ordered Sn0.5Ge0.5O, atomically thin sheet, +2.4% uniaxial strain along a shortest lattice vector; DFT (r2SCAN); ionization energy 5.7 eV
InGaSe2, sheet; DFT (r2SCAN) (remark: doubtful); ionization energy 6.3 eV
AlNbAs2Br2, atomically thin sheet; DFT-PBE (remark: doubtful); ionization energy 5.4 eV
MnBi2S4, atomically thin sheet, +1% biaxial strain in its plane; WC; ionization energy 5.6 eV
In6Te3SeS2, atomically thin sheet; DFT (r2SCAN) (remark: doubtful); ionization energy 5.9 eV
ordered GeS0.5Se0.5, atomically thin sheet; revTPSS; ionization energy 4.7 eV
Pb3GeSe4, sheet; DFT-PBE (remark: doubtful); ionization energy 3.8 eV
ordered WSe1.5S0.5, atomically thin sheet, +2% uniaxial strain along a shortest lattice vector; WC; ionization energy 5.4 eV
HfSSe, atomically thin sheet; HSE06@PBE; ionization energy 6.1 eV
CdBrI, atomically thin sheet, -0.8% biaxial strain in its plane; WC (remark: doubtful); ionization energy 6.3 eV
PbBi2Se4, atomically thin sheet; DFT-PBEsol; ionization energy 5.9 eV
Pt3SSe5, atomically thin sheet; DFT-PBEsol (remark: doubtful); ionization energy 5.9 eV
ZnSn5O6, sheet; PBE+D3(BJ)+U (remark: doubtful); ionization energy 5.1 eV
ordered PbS0.5Se0.5, atomically thin sheet; hybrid DFT (HSE06) (remark: doubtful); ionization energy 4.5 eV
cadmium iodide, atomically thin sheet, +2% biaxial strain in its plane; DFT-PBE; ionization energy 6.5 eV
gallium selenide, atomically thin sheet, +1% biaxial strain in its plane; hybrid DFT (HSE06); ionization energy 6.3 eV
tungsten disulfide, atomically thin sheet, -1% biaxial strain in its plane; hybrid DFT (HSE06); ionization energy 6.2 eV
BN, sheet; r2SCAN+rVV10; ionization energy 6.0 eV
tin monoselenide, atomically thin sheet; DFT (LDA); ionization energy 4.5 eV
cobalt(II) chloride, atomically thin sheet; DFT-PBE; ionization energy 6.3 eV
ordered W0.5Mo0.5S1.5Se0.5, atomically thin sheet, +1.6% uniaxial strain in its plane, at right angles to a shortest lattice vector; PBE0@PBE (remark: doubtful); ionization energy 6.4 eV
BSb, sheet; DFT-PBEsol; ionization energy 4.6 eV
WTe2, sheet; PBE+SOC; ionization energy 4.4 eV
BiSbSe3, atomically thin sheet; DFT-PBE; ionization energy 5.6 eV
germanium telluride, atomically thin sheet, +2% biaxial strain in its plane; DFT (r2SCAN); ionization energy 4.6 eV
SnCdS2, atomically thin sheet; HSE06@PBE (remark: doubtful); ionization energy 6.3 eV
W3S4Se2, atomically thin sheet; WC (remark: doubtful); ionization energy 5.3 eV
Bi2SSe2, sheet; DFT-PBEsol; ionization energy 5.9 eV
PtSSe, sheet; WC (remark: doubtful); ionization energy 6.2 eV
NiPtO4, atomically thin sheet, +4% biaxial strain in its plane; DFT (r2SCAN); ionization energy 7.7 eV
ordered GeSe0.5Te0.5, atomically thin sheet, +1% biaxial strain in its plane; DFT (r2SCAN); ionization energy 4.5 eV
ordered In0.75Ga0.25Se0.75S0.25, atomically thin sheet, +1.5% biaxial strain in its plane; DFT (LDA); ionization energy 5.9 eV